## InSiAsO6(10-12) (P-31c, #163)
r²SCAN results
surface formation energy: 1.27 J/m2

## Nd6Mg3GeSe14(2-1-11) (P3, #143)
r²SCAN results
surface formation energy: 0.62 J/m2

## Pb2TiS4(201) (Pbam, #55)
r2SCAN+rVV10 results
surface formation energy: 0.40 J/m2

## BaSrGaTaO6 (F-43m), (111) surface
r²SCAN results
surface formation energy: 1.47 J/m2

## Ti3Pd2AuBN2(0001) (P-3m1, #164)
r²SCAN results
surface formation energy: 1.00 J/m2

## Ca4LaAsTe4 (I4/m), (110) surface
r2SCAN+rVV10 results
surface formation energy: 0.59 J/m2

## Be2GeSiP4 (I-42m), (111) surface
r2SCAN+rVV10 results
remark: may be polar
surface formation energy: 1.50 J/m2

## Hf4AsN4Te(0001) (P-3m1, #164)
r²SCAN results
surface formation energy: 0.45 J/m2

## AlW2O6(210) (P4_2/mnm, #136)
r²SCAN results
surface formation energy: 1.62 J/m2

## Fe(NO3)2(111) (Pbca, #61)
r2SCAN+U+rVV10 results
surface formation energy: 0.31 J/m2

## NaCu2AsS4 (I-42m), (213) surface
r2SCAN+rVV10 results
remark: may be polar
surface formation energy: 0.48 J/m2

## Na2GaF5(110) (Cmcm, #63)
r²SCAN results
surface formation energy: 0.34 J/m2